Simulation summary

Compound	System	Method	Work function [eV]	expt.
hexagonal close-packed Pt	(11-20)-oriented surface, 8.3-Å-thick slab	GGA-PBE	5.3	Pt (Fm-3m): work function 5.32 eV (Richardson plot, thermionic emission)